DFT (r2SCAN) predicts that Lu2O5Ti [Cmcm, orthorhombic] has an electrons per atom (filled shells, O 2p) of 4.9 and a band centre from the valence band top (filled shells, O 2p) of -2.29 eV. DFT (r2SCAN) gives Ga2MoZn [I4/mmm, tetragonal] an electrons per atom (filled shells, Mo 4d) of 5.8, a band centre from the Fermi level (filled shells, Mo 4d) of -2.25 eV, an electrons per atom (filled shells, Zn 3d) of 9.9, a band centre from the Fermi level (filled shells, Zn 3d) of -7.67 eV, an electrons per atom (filled shells, Ga 4s) of 1.0 and a band centre from the Fermi level (filled shells, Ga 4s) of -7.29 eV.